Computed values

compound & symmetry & method & remark & formation energy [eV/atom] \\
\hline
orthorhombic AgTaS$_{3}$ & Cmcm & WC & doubtful: it includes the strain energy of another functional's geometry & -0.79 \\
Zr3CN2 & Immm & DFT (PBE) & - & -1.53 \\